Simulation summary

LDA run on Li3Bi2PS6 (P-3m1) finished: mean electron effective mass = 0.24 electron masses
PBE run on HfTiO4 (C2/m), +2% biaxial strain parallel to (010) finished: energy relative to the unstrained cell = 10.08 meV/atom, mean in-plane stress, positive in tension = 5.882 GPa
PBE run on NaLiCl2 (P4/mmm) (remark: without LO-TO splitting) finished: highest zone-center phonon frequency = 231 cm⁻¹
LDA run on Zn3CSe (R32) (remark: doubtful: it includes the strain energy of another functional's geometry) finished: formation energy = 0.2 eV per atom
PBEsol run on cubic perovskite PbTiO3, Pm-3m starting model (remark: doubtful) finished: density = 8.345 g/cm³ [experiment: PbTiO3 (P4mm): density 7.9 g/cm³ (single crystal)]
PBE run on BaSrTi2O6 (P4/mmm), -1.5% uniaxial strain along [001] finished: volume = 13 Å³ per atom
PET-MAD-S 1.6 (machine-learned potential) run on BZrN2Cl (I-4m2) finished: formation energy = -1.4 eV per atom
PBEsol run on ZnTi2P2Cl2 (Cm) finished: theoretical band gap = 0.0 eV
r2SCAN run on Sc3BN4 (R-3m) finished: volume = 10 Å³ per atom
WC run on Sn3GeSe4 (Imma) (remark: doubtful: it includes the strain energy of another functional's geometry) finished: energy relative to the P4/mmm order = 17.02 meV/atom
HSE06 run on TaVO5 (P2_1/m), +3% biaxial strain parallel to (010) finished: theoretical band gap = 3.1 eV
PBE run on YScInN3 (P3m1) finished: elastic constant C33 = 325.6 GPa, elastic constant C44 = 78.53 GPa
PBEsol run on ScTaIn2 (Cmmm) finished: formation energy = -0.1 eV per atom
PBEsol run on NaLi2CuO2 (I4mm), -3% biaxial strain parallel to (001) finished: lattice constant a = 3.507 Å, lattice constant c = 10.86 Å, density = 3.293 g/cm³, mean distance to the nearest neighbour = 1.930 Å, shortest distance from Cu to its first shell of neighbours = 1.785 Å, longest distance from Cu to its first shell of neighbours = 1.830 Å
LDA run on GeScSbTe4 (I-4m2), +1.5% uniaxial strain along [001], other dimensions held finished: energy relative to the unstrained cell = 2.293 meV/atom, uniaxial stress, positive in tension = 1.583 GPa
r2SCAN run on LuScSi2O7 (C2) finished: formation energy = -3.5 eV per atom
HSE06@PBE run on cubic CsTlCl3 (Fm-3m) finished: theoretical smallest direct gap = 1.742 eV
PBE run on cubic LaH2 finished: elastic constant C44 = 47.28 GPa, Poisson's ratio (Hill average) = 0.272, longitudinal speed of sound in a polycrystal = 4.561 km/s, transverse speed of sound in a polycrystal = 2.551 km/s, elastic Debye temperature = 342.0 K [experiment: Debye temperature 243 K]
r2SCAN+rVV10 run on SrEu3O4 (Pm-3m) finished: formation energy = -3.1 eV per atom
PET-OMat-S (machine-learned potential) run on WSeO6 (P2_1) finished: lowest optical phonon at the zone centre (negative if imaginary) = 60.42 cm⁻¹
Stillinger-Weber (force field) run on Zn2SSe (P3m1), +2% biaxial strain parallel to (0001) finished: energy relative to the unstrained cell = 6.974 meV/atom, mean in-plane stress, positive in tension = 2.577 GPa
SevenNet-l3i5 (machine-learned potential) run on MnZn2O3 (Cm) finished: volume = 13 Å³ per atom
PET-OMat-S (machine-learned potential) run on CrMnSi2 (Pmn21) finished: formation energy = -0.3 eV per atom
MACE-MPA-0 (machine-learned potential) run on Ni3Zn3Pb2 (Pmm2) finished: lowest optical phonon at the zone centre (negative if imaginary) = 50.87 cm⁻¹